With r2SCAN+rVV10, we obtain for KAgYBr6 [No. 5] an electron effective mass along b of 2.9 m0 and an electron effective mass perpendicular to the ab plane of 13 m0.

Calculations on Na2CuBr4 [No. 12] with r2SCAN+rVV10 yield an electron effective mass along b of 6.2 m0 and an electron effective mass at 8° from the normal to the bc plane of 9.0 m0.

With r2SCAN+rVV10, we obtain for SrPtBr4 [No. 119] an in-plane electron effective mass m*ab of 0.46 m0 and an electron effective mass along the c axis of 5.4 m0.

Calculations on Pr3Si2O7Cl3 [No. 4] with DFT-r2SCAN yield an electron effective mass along b of 0.71 m0, an effective electron mass at 5° to the a direction of 2.7 m0 and a me* at 5° from the ab-plane normal of 4.8 m0.

With DFT-r2SCAN, we obtain for TbAlTeO6 [No. 149] an in-plane electron effective mass m*ab of 0.55 m0 and an electron effective mass along the c axis of 0.59 m0.

Calculations on Ca4Si2O7F2 [No. 14] with DFT-r2SCAN yield an electron effective mass at 6° from the normal to the bc plane of 0.52 m0, an effective mass of electrons at an angle of 6° to the crystallographic c axis of 0.54 m0 and an electron effective mass along b of 0.57 m0.

Calculations on SrGeF4 [No. 129] with r2SCAN+rVV10 yield an in-plane electron effective mass m*ab of 0.54 m0 and an electron effective mass along the c axis of 27 m0.

With r2SCAN+U, we obtain for BaGa3Cr9O19 [No. 186] an in-plane electron effective mass m*ab of 1.6 m0.